DFT results

1. Cl2S2 in Fdd2, orthorhombic: HSE06 hybrid DFT calculated band gap 3.77 eV
2. LaPdSb in P63/mmc: HSE06 hybrid DFT calculated band gap 0.00 eV
3. CoNpRbS3 in P21/m, monoclinic: r2SCAN+rVV10 calculated band gap 0.27 eV
4. HfCoRuAl in F-43m: r2SCAN meta-GGA calculated band gap 0.00 eV
5. FeKSe3U in Cmcm, orthorhombic: HSE06 hybrid DFT calculated band gap 0.00 eV
6. Cs3IrF7 in P4/mbm: HSE06 hybrid DFT calculated band gap 2.14 eV
7. Mn5O24P6V in P1, triclinic: r2SCAN+U calculated band gap 0.87 eV
8. GeMg2Pd5Si2 in P4/mbm, tetragonal: HSE06 hybrid DFT calculated band gap 0.00 eV